DFT results

Formula & System & Functional & Remark & Mg Bader charge (ground state) [e] & Bader charge on Mg in the core-hole state, including the charge of the hole [e] \\
\hline
bare (100) face of MgO & surface Mg atom (bonded to 5 O, and to F of the adsorbate; level with the adsorbate-free surface's top heavy atom) beside reacted F2 (split into 2 × F (on Mg)), adsorption density 0.71 nm⁻² & r2SCAN on r2SCAN+rVV10 geometries & other products may be lower & 1.68 & 2.29 \\